First-principles data

## MoCuF6 [I4/mmm]
r²SCAN+U results
principal component of the electric field gradient at the copper site: 27.2 ×10²¹ V/m²
asymmetry parameter η of the Cu EFG tensor: 0.00
Cu quadrupolar coupling magnitude: 145 MHz
position of the highest-frequency peak in the copper NQR spectrum: 72.4 MHz
principal component of the electric field gradient at the molybdenum site: -10.5 ×10²¹ V/m²
asymmetry parameter η of the Mo EFG tensor: 0.00